We ran HISS on iron on the indium site near the interface of a-HfO<sub>2</sub> on a-In<sub>2</sub>O<sub>3</sub> (distance from interface 1 into the amorphous In<sub>2</sub>O<sub>3</sub>: 3.0 Å) (remark: one site in one model; a metastable level in HSE06) and found that its (+1/0) charge transition level above the a-In<sub>2</sub>O<sub>3</sub> VBM is 1.39 eV.